At the r2SCAN level, CoPt$_{3}$Al$_{4}$ (R3) (at a pressure of 4.5 GPa) shows a lowest q = 0 optical phonon frequency ν$_{opt}$ (minus sign if imaginary) of 102.5 1/cm. According to r2SCAN, In$_{2}$Ga$_{4}$AsP$_{3}$Sb$_{2}$ (C2) has a theoretical density of 5.062 g cm⁻³, an average nearest-neighbor distance ⟨d$_{NN}$⟩ of 2.477 Å, a lattice parameter a of 5.841 Å, a lattice parameter b of 17.69 Å, a c of 5.841 Å and a ∠(a, c) of the conventional cell of 90.43 degrees. According to r2SCAN, TiAgAl (P63/mmc) (on the lattice of TiPdAl) has an average nearest-neighbor distance ⟨d$_{NN}$⟩ of 2.600 Å and a mean distance d$_{avg}$ of the 11 nearest atoms from the Ag site of 2.763 Å. According to HSE06, LaAuGa$_{6}$ (P4/mmm) (at a pressure of 15 GPa) (remark: without LO-TO splitting) has a maximum zone-center phonon frequency (no LO-TO splitting) of 311 1/cm. At the PBEsol level, Ag$_{2}$ZnSiSTe$_{3}$ (Cm) (with the lattice vectors of Ag$_{2}$CdSiSTe$_{3}$) shows a lowest q = 0 optical phonon frequency ν$_{opt}$ (minus sign if imaginary) of 39.23 1/cm. At the revTPSS level, MgFePt$_{2}$ (P4/mmm) (ε$_{biax}$ = +0.5% in the (001) plane) shows a near-Fermi-level density of states (DOS, window half-width ≈ 0.2 eV) of 0.490 states/eV per atom, an avg. Fermi velocity v$_{F}$ of 5.276 10⁵ m/s, a spin polarisation near the Fermi level of -47.81 %, a largest atomic spin magnetic moment of 3.085 Bohr magnetons, a strain energy per atom of 0.503 meV per atom and a mean biaxial stress (tension positive) of 1.206 GPa. At the r2SCAN level, In$_{3}$BN$_{3}$P (P3m1) (ε$_{biax}$ = -2% in the (11-20) plane) shows a strain energy per atom of 10.54 meV per atom and a mean biaxial stress (tension positive) of -5.750 GPa. At the r²SCAN+rVV10 level, nickel metasilicate (NiSiO$_{3}$) (R-3) shows a largest atomic spin magnetic moment of 1.679 Bohr magnetons. At the r²SCAN+D3(BJ) level, SrYAl2Ga2 (Imm2) shows a near-Fermi-level density of states (DOS, window half-width ≈ 0.4 eV) of 0.459 states/eV per atom and a ΔE$_{mix}$ vs. F-43m SrYAl$_{4}$ and F-43m SrYGa$_{4}$ of -12.98 meV per atom. According to PBEsol, Mg$_{2}$Pt$_{5}$Cu (I4/mmm) has a ρ(300 K) of 9.7 μΩ cm. At the r2SCAN level, Nb$_{6}$CN$_{5}$ (R32) shows a lattice parameter a of 5.144 Å, a c of 17.20 Å, a theoretical density of 8.085 g cm⁻³ and an average nearest-neighbor distance ⟨d$_{NN}$⟩ of 2.232 Å. At the HSE06 level, ScCoFeGe$_{2}$ (I-4m2) shows a bulk modulus of 153 GPa.